Computed values

HSE06 gives tetragonal ordered Sn0.5Si6.5Pb (space group P-42m, no. 111) a calculated band gap of 0.28 eV.
rev-vdW-DF2 predicts that tetragonal sulfur trioxide (SO3) (space group P-421c, no. 114) (P = 2 GPa) has a calculated band gap of 5.18 eV.
PBEsol predicts that Sr2CaBN3 (space group P4/mmm) has a calculated band gap of 0.83 eV.
In experiments on unstrained SnPbS2 (Pnma), the optical gap is 1.05 eV. HISS gives orthorhombic SnPbS2 (space group Amm2, no. 38) (+1% equibiaxial strain in (001)) a calculated band gap of 1.42 eV.